At the r2SCAN level, an O atom (bonded to 1 In and 2 Ga; 1.80 Å from the defect) at an O vacancy holding one H (charge -1; as H on metal; the missing O was bonded to 2 In and 1 Ga; nearest metals Ga at 1.6 Å, In at 2.1 Å, In at 2.7 Å, Ga at 3.5 Å and Ga at 3.6 Å) in non-crystalline InGaZnO4 formed by cooling at 270 kelvin per picosecond (remark: such values missed their lab check; a learned potential made the glass; it may ionize in a larger cell; metals trap two of the electrons, and in HSE06 such forms are almost never as stable as charge +1) shows a C_Q (e²qQ/h) of ¹⁷O of -4.55 MHz and an asymmetry parameter η of the electric field gradient tensor of 0.81.

According to HSE06 on r2SCAN geometries, an O atom (bonded to 2 Ga and 1 Zn; 3.81 Å from the defect) at an O vacancy holding one H (charge -1; as H on metal; the missing O was bonded to 2 In and 1 Ga; nearest metals Ga at 1.8 Å, In at 1.8 Å, In at 2.0 Å, Ga at 3.2 Å and Ga at 3.2 Å) in amorphous indium gallium zinc oxide with an atomic ratio of In:Ga:Zn = 1:3:2 (remark: such values missed their lab check; a learned potential made the glass; it may ionize in a larger cell; metals trap two of the electrons, and in HSE06 such forms are almost never as stable as charge +1) has a C_Q (e²qQ/h) of ¹⁷O of 5.52 MHz.

According to r2SCAN with semicore states, an O atom (bonded to 3 In at 2.05 to 2.12 Å) in amorphous In-Ga-O with In:Ga = 2:1 (defect-free quenched configuration #2) (remark: such values missed their lab check; a learned potential made the glass) has a C_Q (e²qQ/h) of ¹⁷O of 5.21 MHz.

According to r2SCAN with semicore states, an O atom (bonded to 2 In and 2 Zn at 1.97 to 2.25 Å) in amorphous In-Zn-O with In:Zn = 1:5 (defect-free quenched configuration #2) (remark: such values missed their lab check; a learned potential made the glass) has a C_Q (e²qQ/h) of ¹⁷O of 1.61 MHz.

According to HSE06 on r2SCAN geometries, an O atom (bonded to 3 Ga; 3.46 Å from the defect) at interstitial H (charge +1; as a hydroxyl; nearest metals Ga at 2.3 Å, Zn at 2.3 Å, Ga at 2.4 Å, Ga at 2.6 Å and Zn at 2.8 Å) in amorphous Ga-Zn-O with Ga:Zn = 1:1 (remark: such values missed their lab check; a learned potential made the glass) has a C_Q (e²qQ/h) of ¹⁷O of 6.31 MHz.

At the r2SCAN with semicore states level, an O atom (bonded to 2 In and 1 Zn at 1.91 to 2.12 Å) in amorphous indium gallium zinc oxide with an atomic ratio of In:Ga:Zn = 4:2:3 (defect-free quenched configuration #5) (remark: such values missed their lab check; a learned potential made the glass) shows a C_Q (e²qQ/h) of ¹⁷O of 5.04 MHz.

At the r2SCAN level, an O atom (bonded to 4 In; 3.91 Å from the defect) at interstitial H (charge -1; as a hydroxyl; nearest metals Ga at 2.5 Å, Ga at 2.5 Å, In at 2.5 Å, In at 2.6 Å and In at 2.7 Å) in amorphous In-Ga-O with In:Ga = 3:1 (remark: such values missed their lab check; a learned potential made the glass; metals trap two of the electrons, and in HSE06 such forms are almost never as stable as charge +1) shows a C_Q (e²qQ/h) of ¹⁷O of -1.76 MHz and an asymmetry parameter η of the electric field gradient tensor of 0.82.

At the HSE06 on r2SCAN geometries level, an O atom (bonded to 1 Ga and 2 Zn at 1.88 to 1.95 Å) in amorphous indium gallium zinc oxide with an atomic ratio of In:Ga:Zn = 1:2:1 (defect-free quenched configuration #4) (remark: such values missed their lab check; a learned potential made the glass) shows a C_Q (e²qQ/h) of ¹⁷O of 5.12 MHz.

According to r2SCAN, an O atom (bonded to 1 In and 3 Zn; 3.39 Å from the defect) at interstitial H (charge +1; as a hydroxyl; nearest metals In at 2.5 Å, Zn at 2.5 Å, Zn at 2.5 Å, Ga at 2.7 Å and Ga at 3.0 Å) in amorphous indium gallium zinc oxide with an atomic ratio of In:Ga:Zn = 3:1:2 (remark: such values missed their lab check; a learned potential made the glass) has a C_Q (e²qQ/h) of ¹⁷O of 2.61 MHz and an asymmetry parameter η of the electric field gradient tensor of 0.50.

According to r2SCAN with semicore states, an O atom (bonded to 2 In and 1 Ga at 1.80 to 2.15 Å) (the higher in coupling of 2 such) in amorphous In-Ga-Zn oxide (In:Ga:Zn = 2:1:1) (defect-free, quenched sample 3) (remark: such values missed their lab check; a learned potential made the glass) has a C_Q (e²qQ/h) of ¹⁷O of 5.62 MHz.

At the LAK on r2SCAN geometries level, an O atom (bonded to 4 Zn; 3.16 Å from the defect) at an O vacancy (charge 0; the missing O was bonded to 1 Ga and 2 Zn; nearest metals Ga at 1.6 Å, Zn at 1.6 Å, Zn at 1.7 Å, Zn at 3.2 Å and Ga at 3.3 Å) in amorphous Ga-Zn-O with Ga:Zn = 1:5 (remark: such values missed their lab check; a learned potential made the glass) shows a C_Q (e²qQ/h) of ¹⁷O of 2.58 MHz.

At the LAK on r2SCAN geometries level, an O atom (bonded to 2 Ga and 1 Zn at 1.87 to 2.05 Å) in amorphous indium gallium zinc oxide with an atomic ratio of In:Ga:Zn = 2:1:2 (defect-free quenched configuration #2) (remark: such values missed their lab check; a learned potential made the glass) shows a C_Q (e²qQ/h) of ¹⁷O of 4.12 MHz.